Computed values

interfacial N dangling bond backed by two Si and one Ga, with H added, in Si<sub>3</sub>N<sub>4</sub> on the polar faces of Al<sub>0.25</sub>Ga<sub>0.75</sub>N, 1.3 Å on the a-Si<sub>3</sub>N<sub>4</sub> side of interface 1, Al<sub>0.25</sub>Ga<sub>0.75</sub>N(0001) metal face by HSE06 (remark: one site in one model; a lower structure may be missing; the defect moves or rebonds away from this site; not checked against measurements) => binding energy (positive if bound) relative to interstitial H 5.7 Å into the amorphous Si3N4 (Fermi level at the CBM of Al0.25Ga0.75N) -1.17 eV